Calculated properties

Compound & Space group & Functional & Result \\
\hline
La$_2$Pd$_4$Ge$_3$Bi & P$\bar{4}$m2, #115 & r2SCAN meta-GGA & interband imaginary permittivity ε″ at 0.5 eV 72; interband imaginary permittivity ε″ at 0.75 eV 40; interband imaginary permittivity ε″ at 1 eV 29; interband imaginary permittivity ε″ at 1.25 eV 25; interband imaginary permittivity ε″ at 1.5 eV 14; interband imaginary permittivity ε″ at 2 eV 12 \\
Ba$_2$Mg$_{12}$Au$_7$ & P$\bar{6}$, #174 & r2SCAN meta-GGA & average volume per atom 22.3 Å³/atom \\
La2CrIr3P4 & P-4m2 & r2SCAN meta-GGA & DOS at the Fermi level (SOC included) 0.35 per eV per atom; E$_{coh}$ (SOC) 5.50 eV/atom \\
HoP5 & P21/m & r2SCAN meta-GGA & elastic constant C$_{11}$ 119 GPa; elastic constant C$_{12}$ 38.3 GPa; elastic constant C$_{13}$ 34.4 GPa; elastic constant C$_{22}$ 181 GPa; elastic constant C$_{23}$ 36.4 GPa; elastic constant C$_{33}$ 152 GPa \\